First-principles data

compound & symmetry & functional & result \\
\hline
CuLa$_{4}$Rh$_{3}$ & Pmm2, No. 25 & r²SCAN & ħω_p (intraband, unscreened) 3.87 eV; minimum unscreened ħω_p over polarizations 3.50 eV; position of the lowest plasmon resonance 10.35 eV; solar absorptance of an opaque sample 43 %; T$_{vis}$ of a 10 nm film 21 %; width of the hyperbolic region 0.00 eV \\
CuMgPd$_{2}$ & I4/mmm, No. 139 & r²SCAN & ħω_p (intraband, unscreened) 5.36 eV; minimum unscreened ħω_p over polarizations 5.16 eV; localized surface plasmon resonance quality factor −ε$_{1}$/ε$_{2}$ at 633 nm 0.57; solar absorptance of an opaque sample 35 %; T$_{vis}$ of a 10 nm film 29 %; width of the hyperbolic region 0.00 eV \\
Al$_{3}$La$_{2}$Pd$_{4}$Zn & P$\bar{4}$m2, No. 115 & r²SCAN & ħω_p (intraband, unscreened) 4.09 eV; minimum unscreened ħω_p over polarizations 2.74 eV; position of the lowest plasmon resonance 11.89 eV; localized surface plasmon resonance quality factor −ε$_{1}$/ε$_{2}$ at 633 nm 0.68; solar absorptance of an opaque sample 34 %; T$_{vis}$ of a 10 nm film 36 % \\
As$_{2}$Pd$_{2}$Sr & I4/mmm, No. 139 & r²SCAN & ħω_p (intraband, unscreened) 4.59 eV; minimum unscreened ħω_p over polarizations 2.94 eV; position of the lowest plasmon resonance 11.23 eV; localized surface plasmon resonance quality factor −ε$_{1}$/ε$_{2}$ at 633 nm 0.37; solar absorptance of an opaque sample 40 %; T$_{vis}$ of a 10 nm film 43 % \\
Ga$_{7}$PdSr$_{2}$ & P$\bar{4}$m2, No. 115 & r²SCAN & ħω_p (intraband, unscreened) 4.94 eV; minimum unscreened ħω_p over polarizations 3.41 eV; position of the lowest plasmon resonance 12.89 eV; solar absorptance of an opaque sample 38 %; T$_{vis}$ of a 10 nm film 18 %; width of the hyperbolic region 0.00 eV \\
Ca$_{3}$Cu$_{2}$Ga$_{4}$ & C2/m, No. 12 & r²SCAN & ħω_p (intraband, unscreened) 3.63 eV; minimum unscreened ħω_p over polarizations 2.97 eV; position of the lowest plasmon resonance 12.70 eV; localized surface plasmon resonance quality factor −ε$_{1}$/ε$_{2}$ at 633 nm 0.35; solar absorptance of an opaque sample 39 %; T$_{vis}$ of a 10 nm film 28 % \\
YNi2Te3 & P21/m & r²SCAN & ħω_p (intraband, unscreened) 2.84 eV; minimum unscreened ħω_p over polarizations 1.76 eV; position of the lowest plasmon resonance 16.53 eV; solar absorptance of an opaque sample 55 %; T$_{vis}$ of a 10 nm film 49 %; width of the hyperbolic region 0.00 eV \\
Au$_{5}$GeSn & P4/mmm, No. 123 & r²SCAN & ħω_p (intraband, unscreened) 6.22 eV; minimum unscreened ħω_p over polarizations 5.22 eV; position of the lowest plasmon resonance 11.36 eV; localized surface plasmon resonance quality factor −ε$_{1}$/ε$_{2}$ at 633 nm 0.58; solar absorptance of an opaque sample 30 %; T$_{vis}$ of a 10 nm film 20 % \\
Pd$_{2}$Si$_{2}$Y & I4/mmm, No. 139 & r²SCAN & ħω_p (intraband, unscreened) 5.56 eV; minimum unscreened ħω_p over polarizations 4.74 eV; position of the lowest plasmon resonance 15.98 eV; localized surface plasmon resonance quality factor −ε$_{1}$/ε$_{2}$ at 633 nm 0.49; solar absorptance of an opaque sample 39 %; T$_{vis}$ of a 10 nm film 43 % \\
CaPtSb & Pnma, No. 62 & r²SCAN & ħω_p (intraband, unscreened) 3.89 eV; minimum unscreened ħω_p over polarizations 3.22 eV; position of the lowest plasmon resonance 13.74 eV; solar absorptance of an opaque sample 53 %; T$_{vis}$ of a 10 nm film 38 %; width of the hyperbolic region 0.00 eV \\
Ir$_{2}$PtTe$_{6}$ & C2/m, No. 12 & r²SCAN+rVV10 & ħω_p (intraband, unscreened) 2.91 eV; minimum unscreened ħω_p over polarizations 2.12 eV; position of the lowest plasmon resonance 19.13 eV; solar absorptance of an opaque sample 50 %; T$_{vis}$ of a 10 nm film 21 %; width of the hyperbolic region 0.00 eV \\
Fe2Pd3Ag & P4/mmm & r²SCAN & ħω_p (intraband, unscreened) 6.36 eV; minimum unscreened ħω_p over polarizations 5.92 eV; localized surface plasmon resonance quality factor −ε$_{1}$/ε$_{2}$ at 633 nm 0.33; solar absorptance of an opaque sample 34 %; T$_{vis}$ of a 10 nm film 23 %; width of the hyperbolic region 0.00 eV \\
LaO$_{3}$Pd & R$\bar{3}$c, No. 167 & r²SCAN & ħω_p (intraband, unscreened) 3.58 eV; minimum unscreened ħω_p over polarizations 3.48 eV; position of the lowest plasmon resonance 12.00 eV; solar absorptance of an opaque sample 63 %; T$_{vis}$ of a 10 nm film 57 %; width of the hyperbolic region 0.00 eV \\
Li$_{2}$Si & R$\bar{3}$m, No. 166 & r²SCAN & ħω_p (intraband, unscreened) 4.15 eV; minimum unscreened ħω_p over polarizations 2.43 eV; position of the lowest plasmon resonance 2.44 eV; onset of interband transitions 0.61 eV; above-plasmon transparency window width 0.00 eV; solar absorptance of an opaque sample 53 % \\
AlCrZn$_{2}$ & P4/mmm, No. 123 & r²SCAN & ħω_p (intraband, unscreened) 4.81 eV; minimum unscreened ħω_p over polarizations 3.32 eV; position of the lowest plasmon resonance 15.00 eV; solar absorptance of an opaque sample 41 %; T$_{vis}$ of a 10 nm film 20 %; width of the hyperbolic region 0.00 eV \\
InIrLa$_{2}$ & P4/mmm, No. 123 & r²SCAN & ħω_p (intraband, unscreened) 4.37 eV; minimum unscreened ħω_p over polarizations 3.37 eV; position of the lowest plasmon resonance 11.43 eV; localized surface plasmon resonance quality factor −ε$_{1}$/ε$_{2}$ at 633 nm 0.33; solar absorptance of an opaque sample 39 %; T$_{vis}$ of a 10 nm film 29 % \\